First-principles data

Mg$_{2}$Cd$_{2}$HgTe$_{5}$ (Imm2), (100) slab, 9.2 Å thick layer by MS0 => theoretical electronic band gap 1.94 eV
Mg$_{2}$La$_{8}$In (C2/m), (001) slab, 22.8 Å thick layer by r2SCAN+SOC => theoretical electronic band gap 0.00 eV
Y$_{3}$InS (Cmcm), (100) slab, 7.8 Å thick layer by DFT-HSE06 => theoretical electronic band gap 0.00 eV
orthorhombic YFeO3 (Pnma) by DFT-HSE06 (remark: doubtful: the run may have ended in a false, metastable or unconverged electronic or spin state) => theoretical electronic band gap 0.69 eV; vs measured: band gap 2.6 eV (n-type electrode)
RbKNa2Se2 (P4mm) by DFT-r2SCAN => theoretical electronic band gap 2.61 eV
TaW$_{2}$Mo$_{4}$ (Cm), (010) slab, 4.7 Å thick layer by DFT-PBEsol => theoretical electronic band gap 0.00 eV
HgS (mercury(II) sulfide) (Pmn2$_{1}$), (100) slab, 15.3 Å thick layer by HSEsol => theoretical electronic band gap 1.63 eV; vs measured: bulk HgS (cinnabar (alpha), P3121): band gap 2.1 eV (direct)
HgTlCl (P4/nmm), (100) surface, 4.4 Å film by DFT-PBEsol => theoretical electronic band gap 2.53 eV